Calculated properties

## amorphous Si3N4 with 4.3 NH2 and 4.3 NH per nm², reaction N-H* + Ti(NMe2)4 → N-Ti(NMe2)3* + HNMe2 (Ti(NMe2)4 = tetrakis(dimethylamido)titanium), 1.16 nm² cell, gas at 10 Pa
transition-state theory on ωB97M-V//r2SCAN+rVV10 results
remark: r2SCAN+rVV10 missed its lab check on sticking probabilities; its edge-sharing tetrahedra may be unusually reactive; one patch of a glass that a learned potential made; the slab has a lower form
Arrhenius activation energy of the reaction from the adsorbed state (250 °C): 0.57 eV
log10 of the rate constant of the reaction from the adsorbed state in s⁻¹ (250 °C): 4.9
log10 of the reverse rate constant in s⁻¹ (250 °C): 8.7
log10 of the reaction probability per collision (250 °C): -4.8

## NF3 adsorbed on fluorinated rutile TiO2(110), with 5.2 terminal F and 5.2 bridging F per nm², coverage 0.87 per nm², intact
HSE06-D3//r2SCAN+rVV10 results
remark: not checked against measurements; depends on the slab's thickness; the surface is metastable, as it has a lower form
adsorption energy (negative if bound): -0.14 eV